Simulation summary

Task: estimate the r²SCAN+rVV10 result for BaThAs2 in Fd-3m.
Answer: magnetic moment per atom 0.0 μB per atom

Task: estimate the DFT (r2SCAN) result for TaV3C4 in I4/mmm.
Answer: magnetic moment per atom 0.0 μB per atom

Task: estimate the r²SCAN+U result for KCo2O4 in P21/m.
Answer: magnetic moment per atom 0.0 μB per atom

Task: estimate the r²SCAN+rVV10 result for GeH4 in I213.
Answer: magnetic moment per atom 0.0 μB per atom

Task: estimate the DFT (r2SCAN) result for Sr2Ir3Be in P63/mmc (remark: the magnetic order is undecided).
Answer: magnetic moment per atom 0.1 μB per atom

Task: estimate the DFT (r2SCAN) result for SrPa2O6 in Cmmm.
Answer: magnetic moment per atom 0.0 μB per atom

Q: What does DFT (PBE) give for CsCaYCl6 in F-43m?
A: The magnetic moment per atom is 0.0 μB per atom.

Task: estimate the DFT (PBE) result for Sc2OsSi in Fm-3m.
Answer: magnetic moment per atom 0.0 μB per atom

Task: estimate the r²SCAN+rVV10 result for TlRhSn2S6 in Cmcm.
Answer: magnetic moment per atom 0.0 μB per atom

Task: estimate the DFT (r2SCAN) result for Ba2CeO4 in Cmce.
Answer: magnetic moment per atom 0.0 μB per atom

Q: What does r²SCAN+U give for LiMoF4 in P21/c?
A: The magnetic moment per atom is 0.0 μB per atom.

Task: estimate the r²SCAN+rVV10 result for Cs2WO4 in C2/m.
Answer: magnetic moment per atom 0.0 μB per atom

Q: What does DFT (r2SCAN) give for RbBi2F7 in Cmm2?
A: The magnetic moment per atom is 0.0 μB per atom.

Task: estimate the r²SCAN+rVV10 result for Eu3SnI8 in Pm (remark: the magnetic order is undecided).
Answer: magnetic moment per atom 1.8 μB per atom

Task: estimate the DFT (r2SCAN) result for Nb2CP in P63/mmc.
Answer: magnetic moment per atom 0.0 μB per atom

Q: What does r²SCAN+rVV10 give for ZnCrO3 in P-1?
A: The magnetic moment per atom is 0.4 μB per atom.